First-principles data

crystal, symmetry, theory, result
cubic caesium silver antimony chloride, -, DFT-HSE06, computed energy gap 2.2 eV
I1 K1 O6 Pt1, "P312, trigonal", DFT (LDA), mean atomic volume 15 Å³ per atom